Computed values

| Compound | Space group | System | Theory | Remark | Result |
|---|---|---|---|---|---|
| Pt3Ir2Co5 | P3m1 | +0.75% biaxial strain in the (0001) plane | PET-OMat-S (machine-learned potential) | - | strain energy per atom 2.029 meV per atom; mean in-plane stress (negative in compression) 3.192 GPa |
| Y2Si2O7 | Fd-3m | +0.5% uniaxial strain along [110] | PBEsol | - | strain energy per atom 0.254 meV per atom; axial stress under uniaxial loading (tensile positive) 1.709 GPa |
| Ca4Ni4Si3Ge | R3 | +1.5% biaxial strain in the (0001) plane | SevenNet-0 (machine-learned potential) | - | strain energy per atom 2.120 meV per atom; mean in-plane stress (negative in compression) 1.127 GPa |
| Cu8Ga | I4/mmm | -1% uniaxial strain along [001] | PET-OMat-S (machine-learned potential) | - | strain energy per atom 0.246 meV per atom; axial stress under uniaxial loading (tensile positive) -0.646 GPa |
| PbSn4S5 | R-3m | +2.4% uniaxial strain along [0001], other dimensions held | PET-OMat-S (machine-learned potential) | - | strain energy per atom 3.322 meV per atom; axial stress under uniaxial loading (tensile positive) 1.765 GPa |
| TiPd2Ag4 | C2/m | +0.5% uniaxial strain along [010] | EAM (force field) | doubtful: it relaxed to a cell whose proportions differ from the given one's by over 8% | strain energy per atom 0.065 meV per atom; axial stress under uniaxial loading (tensile positive) 0.254 GPa |
| Sn4CSi3 | Amm2 | +1% biaxial strain in the (001) plane, other dimensions held | GFN1-xTB (tight binding) | - | strain energy per atom 2.501 meV per atom; mean in-plane stress (negative in compression) 1.679 GPa |
| Hg2MgSTe2 | I-4m2 | +1% biaxial strain in the (110) plane | GAM | - | strain energy per atom 0.636 meV per atom; mean in-plane stress (negative in compression) 0.345 GPa |
| Cd2Hg4S3Se3 | P3m1 | +3.6% biaxial strain in the (0001) plane | PBEsol | - | strain energy per atom 18.99 meV per atom; mean in-plane stress (negative in compression) 3.062 GPa |
| SiGe7 | P-4m2 | -1.5% uniaxial strain along [001] | Tersoff (force field) | - | strain energy per atom 1.800 meV per atom; axial stress under uniaxial loading (tensile positive) -1.713 GPa |
| CuNb13O33 | C2/m | +3% biaxial strain in the (100) plane | PET-MAD-S 1.6 (machine-learned potential) | - | strain energy per atom 19.66 meV per atom; mean in-plane stress (negative in compression) 7.085 GPa |
| hexagonal close-packed Mg | - | +1% biaxial strain in the (0001) plane | LDA | doubtful: the k-mesh, or the interpolation on it, may be too coarse | strain energy per atom 0.967 meV per atom; mean in-plane stress (negative in compression) 0.775 GPa |
| Y4HfRh5 | P4/mmm | +1.5% uniaxial strain along [001] | PET-OMat-S (machine-learned potential) | - | strain energy per atom 1.089 meV per atom; axial stress under uniaxial loading (tensile positive) 1.139 GPa |
| SnSi4Ge4C | Cm | +2.25% biaxial strain in the (100) plane | r2SCANh+SOC | - | strain energy per atom 12.00 meV per atom; mean in-plane stress (negative in compression) 4.175 GPa |
| Li6PO5I | F-43m | +3% biaxial strain in the (001) plane, other dimensions held | MS0 | - | strain energy per atom 7.161 meV per atom; mean in-plane stress (negative in compression) 4.144 GPa |
| InN | P42/mnm | -0.5% biaxial strain in the (001) plane | PET-OMat-S (machine-learned potential) | - | strain energy per atom 0.454 meV per atom; mean in-plane stress (negative in compression) -0.868 GPa |